Simulation summary

## NbFe4Ir intermetallic in F-43m
r2SCAN results
elastic shear modulus: 93.4 GPa
tensile modulus: 243 GPa
Poisson's ratio: 0.30
ρ: 10.8 g cm⁻³
bulk modulus of elasticity: 202 GPa
universal anisotropy: 0.25

## HfTiN in Pmn21
r2SCAN results
elastic shear modulus: 115 GPa
tensile modulus: 290 GPa
Poisson's ratio: 0.26
ρ: 9.62 g cm⁻³
bulk modulus of elasticity: 201 GPa
universal anisotropy: 1.0

## Sc4Ga3Al intermetallic in Pmm2
r2SCAN results
elastic shear modulus: 45.5 GPa
tensile modulus: 115 GPa
Poisson's ratio: 0.26
ρ: 4.27 g cm⁻³
bulk modulus of elasticity: 78.6 GPa
universal anisotropy: 1.5

## C9H14AgN5S3 in P63/m
r2SCAN+rVV10 results
elastic shear modulus: 10.5 GPa
tensile modulus: 27.5 GPa
Poisson's ratio: 0.32
ρ: 2.11 g cm⁻³
bulk modulus of elasticity: 24.7 GPa
universal anisotropy: 0.32